Computed values

1. TiN(001)/a-HfO2/TiN(001) (+5.2 O/nm²), O atom (bonded to 1 Al at 1.90 Å, 1 Ti at 1.92 Å and 1 Hf at 2.09 Å; bonded to the added Al; 1.5 Å into the amorphous HfO2 from the electrode's outer plane) at Al on N's site (0.7 Å outside the electrode's outer plane) in a stack: LAK ΔSCF on r2SCAN geometries (remark: atoms' shifts narrowly missed their lab check; one small model of the interface; the stack has a lower, rebuilt form; includes a wider rearrangement of the stack; atoms move off their sites; the oxide's binding energies are probably too high) core-level O 1s binding energy (from the Fermi level, calibrated to one measured line) 530.18 eV
2. α-cristobalite SiO2(101) with 4.9 single silanols per nm², surface O atom (bonded to Si, and to Al of the adsorbate; 0.3 Å below the adsorbate-free surface's top heavy atom) beside the adsorbed product of the step O-AlMe(OiPr)* + O3 → O-AlMe(OCMe2-OOOH)* (earlier: AlMe2(OiPr) monomer binds at O-H and loses Me as CH4), coverage 0.61 per nm²: PBEsol ΔSCF on r2SCAN+rVV10 geometries (remark: its lab check passed, but had no case like this; the product may have lower forms) core-level O 1s binding energy (from the vacuum level of the adsorbate-free surface, calibrated to one measured line) 536.74 eV, core-level O 1s binding-energy shift (relative to the substrate's own line) -1.20 eV
3. am-HfO2 with a surface OH concentration of 6.7 per nm², surface O atom (bonded to 2 Hf, and to B of the adsorbate; 1.8 Å below the adsorbate-free surface's top heavy atom) beside intact adsorbed BF3, adsorbed at a surface density of 0.84 × 10¹⁴ per cm²: r2SCAN ΔSCF on r2SCAN+rVV10 geometries (remark: its lab check passed, but had no case like this; one small patch, and a learned potential made the glass; a bond of the surface opens) core-level O 1s binding energy (from the vacuum level of the adsorbate-free surface, calibrated to one measured line) 535.63 eV, core-level O 1s binding-energy shift (relative to the substrate's own line) 1.28 eV, initial-state part of the O 1s shift (relative to the substrate's own line) 0.35 eV, final-state (screening) part of the O 1s shift (relative to the substrate's own line) 0.93 eV
4. bare amorphous InGaZnO4, surface O atom (bonded to H and 2 Ga; 0.4 Å below the adsorbate-free surface's top heavy atom) beside reacted EtSH (split into C2H5S (on Zn) and H (on O)), coverage 0.86 per nm²: PBEsol ΔSCF on r2SCAN+rVV10 geometries (remark: its lab check passed, but had no case like this; one small patch, and a learned potential made the glass; other products may be lower) core-level O 1s binding energy (from the vacuum level of the adsorbate-free surface, calibrated to one measured line) 539.05 eV, core-level O 1s binding-energy shift (relative to the substrate's own line) 2.97 eV
5. α-Al2O3 (0001) (hydroxylated, bridging OH: 15.3 nm⁻²), surface O atom (bonded to 2 Al, and to Ti of the adsorbate; level with the adsorbate-free surface's top heavy atom) beside the adsorbed product of the step O-H* + Ti(OiPr)4 → O-Ti(OiPr)3* + iPrOH, adsorbed at a surface density of 0.73 × 10¹⁴ per cm²: r2SCAN ΔSCF on r2SCAN+rVV10 geometries (remark: its lab check passed, but had no case like this; the product may have lower forms) core-level O 1s binding energy (from the vacuum level of the adsorbate-free surface, calibrated to one measured line) 533.56 eV, core-level O 1s binding-energy shift (relative to the substrate's own line) -0.69 eV, initial-state part of the O 1s shift (relative to the substrate's own line) -0.27 eV, final-state (screening) part of the O 1s shift (relative to the substrate's own line) -0.42 eV
6. monoclinic ZrO2(010) between TiN(001) electrodes with 5.5 more O per nm², O atom (bonded to 1 Ti at 1.78 Å and 1 Zr at 2.04 Å with an angle of 149°; 2.0 Å from the defect's centre; 2.0 Å into the monoclinic ZrO2(010) from the electrode's outer plane) at a Ti vacancy (in the electrode's outer plane) in a stack: r2SCAN ΔSCF (remark: atoms' shifts narrowly missed their lab check; one small model of the interface; includes a wider rearrangement of the stack; atoms move off their sites; the oxide's binding energies are probably too high) core-level O 1s binding energy (from the Fermi level, calibrated to one measured line) 530.20 eV
7. bare w-ZnO(10-10), surface O atom (bonded to 3 Zn, and to Mo of the adsorbate; 0.1 Å above the adsorbate-free surface's top heavy atom; O-Zn 2.08 to 2.12 Å, O-adsorbate Mo 1.96 Å) beside the adsorbed product of the step MoO2Cl2 → MoO2Cl* + Cl*, adsorbed at a surface density of 0.75 × 10¹⁴ per cm²: HSE06 ΔSCF on r2SCAN+rVV10 geometries (remark: its lab check passed, but had no case like this; the product may have lower forms) core-level O 1s binding energy (from the vacuum level of the adsorbate-free surface, calibrated to one measured line) 536.20 eV, core-level O 1s binding-energy shift (relative to the substrate's own line) 0.83 eV
8. clean (100) surface of silicon with p(2×2) ordering of buckled dimers, O atom (bonded to C; 4.3 Å above the adsorbate-free surface's top heavy atom; one of 3 alike) of intact adsorbed W(CO)6, adsorbed at a surface density of 0.85 × 10¹⁴ per cm²: r2SCAN ΔSCF on r2SCAN+rVV10 geometries (remark: its lab check passed, but had no case like this; at best metastable, as a reacted form is lower; less sure, as electrons probably drifted into a level that the hole pulls down) core-level O 1s binding energy (from the vacuum level of the adsorbate-free surface, calibrated to one measured line) 538.56 eV
9. amorphous SiO2 between TiN(001) electrodes with 1.7 more O per nm², O atom (bonded to 2 Si at 1.71 Å and 1 Ti at 2.19 Å; 2.1 Å into the amorphous SiO2 from the electrode's outer plane) in a stack: r2SCAN ΔSCF (remark: atoms' shifts narrowly missed their lab check; one small model of the interface; the oxide's binding energies are probably too high) core-level O 1s binding energy (from the Fermi level, calibrated to one measured line) 532.73 eV
10. W(110)/m-HfO2(010)/W(110) stack with 5.6 extra O atoms per nm², O atom (bonded to 1 Hf at 2.01 Å and 2 W at 2.02 to 2.09 Å; 2.6 Å from the defect's centre; 1.6 Å into the monoclinic HfO2(010) from the electrode's outer plane) at interstitial N (1.7 Å into the monoclinic HfO2(010) from the electrode's outer plane) in a stack: PBEsol ΔSCF on r2SCAN geometries (remark: atoms' shifts narrowly missed their lab check; one small model of the interface; atoms move off their sites; the oxide's binding energies are probably too high) core-level O 1s binding energy (from the Fermi level, calibrated to one measured line) 530.48 eV
11. bare Pt(111), O atom (in C5MoO5; bonded to C; O-C 1.14 Å; one of 2 alike) of the adsorbed product of the step Mo(CO)6 → Mo(CO)5* + CO*, coverage 0.94 per nm²: RPBE ΔSCF on r2SCAN+rVV10 geometries (remark: its lab check passed, but had no case like this; the program warned about the relaxation's electronic state; the product may have lower forms) core-level O 1s binding energy (from the Fermi level, calibrated to one measured line) 531.98 eV
12. TaN(001)/a-SiO2/TaN(001) (+4.0 O/nm²), O atom (bonded to 2 Si at 1.64 to 1.66 Å with an angle of 134°; 5.3 Å into the amorphous SiO2 from the electrode's outer plane) in a stack: r2SCAN ΔSCF (remark: atoms' shifts narrowly missed their lab check; one small model of the interface; the oxide's binding energies are probably too high) core-level O 1s binding energy (from the Fermi level, calibrated to one measured line) 532.47 eV